First-principles data

Compound  Space group  System  Method  Remark  Result
MgCd2S2Se  Imm2  (100) surface, 8.3 Å film  DFT-LDA  -  ionization potential 6.28 eV
(100)-oriented intermetallic VNi₂Ga surface  I4/mmm  film thickness 5.9 Å  GGA-PBEsol  -  work function 4.60 eV
K₂TlCl₃ (potassium thallium chloride)  Immm  -  MACE-MPA-0 (machine-learned potential)  -  volume 33.8 Å³/atom
RbCrCl₃ (rubidium chromium chloride)  C2/c  (110) surface plane, film thickness 12.0 Å  HSEsol  not the ground state; doubtful: it includes the strain energy of another functional's geometry  surface energy 0.09 J/m2